Q: What does a fit to the RPA's screening (on r2SCAN's bands) give for SnNb$_2$O$_6$ (tin niobate) in C2/c, no. 15?
A: The reciprocal screening length is 1.36 Å⁻¹.

Q: What does a fit to the RPA's screening (on r2SCAN's bands) give for ilmenite-type LiNbO3 in R-3?
A: The reciprocal screening length is 1.40 Å⁻¹.

Q: What does a fit to the RPA's screening (on r2SCAN's bands) give for GeSiO$_4$ in P3$_1$21, no. 152?
A: The reciprocal screening length is 1.37 Å⁻¹.

Task: estimate the a fit to the RPA's screening (on r2SCAN's bands) result for YAlSe$_3$ in R3m, no. 160.
Answer: reciprocal screening length 1.21 Å⁻¹

Task: estimate the a fit to the RPA's screening (on r2SCAN's bands) result for ScAl$_7$N$_8$ in Cm, no. 8.
Answer: reciprocal screening length 1.38 Å⁻¹

Q: What does a fit to the RPA's screening (on r2SCAN's bands) give for CsCuZrS$_3$ in Cmcm, no. 63?
A: The reciprocal screening length is 1.26 Å⁻¹.

Task: estimate the a fit to the RPA's screening (on r2SCAN's bands) result for Cd$_2$GeSe$_4$ in I$\bar{4}$, no. 82.
Answer: reciprocal screening length 1.20 Å⁻¹

Task: estimate the a fit to the RPA's screening (on r2SCAN's bands) result for cubic BaSnO3 in Pm-3m.
Answer: reciprocal screening length 1.44 Å⁻¹

Task: estimate the a fit to the RPA's screening (on r2SCAN's bands) result for TlVO$_3$ (thallium metavanadate) in Pbcm, no. 57.
Answer: reciprocal screening length 1.28 Å⁻¹

Q: What does a fit to the RPA's screening (on r2SCAN's bands) give for TlErS$_2$ in R$\bar{3}$m, no. 166?
A: The reciprocal screening length is 1.24 Å⁻¹.

Q: What does a fit to the RPA's screening (on r2SCAN's bands) give for AlGeTe in R$\bar{3}$m, no. 166?
A: The reciprocal screening length is 1.14 Å⁻¹.

Q: What does a fit to the RPA's screening (on r2SCAN's bands) give for LaTiSbO$_6$ in P312, no. 149?
A: The reciprocal screening length is 1.40 Å⁻¹.